Calculated properties

α-quartz SiO2(0001) with 9.7 geminal silanols per nm², band of the antisymmetric deformation of CH3 bonded to Si (6 modes per cell) at the reacting site after the step O-H* + SiMe3(NMe2) → O-SiMe3* + HNMe2, 1.4 nm² cell; r2SCAN+rVV10 (remark: such values missed their lab check in r2SCAN+rVV10; the product may have lower forms); harmonic wavenumber of the band's lowest mode: 1435 cm-1; harmonic wavenumber of the band's highest mode: 1459 cm-1